DFT results

Calculations on initially bare rutile TiO2(110), after adsorbing 5.2 HBr per nm² (1.15 nm² cell) with r²SCAN+rVV10 (remark: a rebuilt layer, which a real surface needn't reach; sensitive to the slab's thickness) yield a mean Bader charge of surface Ti bonded to 1 added Br, after modification of 2.30 e and a final mean length of surviving Ti–O back bonds at surface Ti coordinated by 1 added Br of 1.947 Å.

Calculations on single-layer MoS$_2$ with 5.7 adsorbed H atoms per nm² (1.40 nm^2 surface supercell) with r²SCAN+rVV10 (remark: a rebuilt layer, which a real surface needn't reach; its electronic state is in doubt) yield a mean Bader charge of surface Mo bonded to 1 added H, after modification of 1.23 e.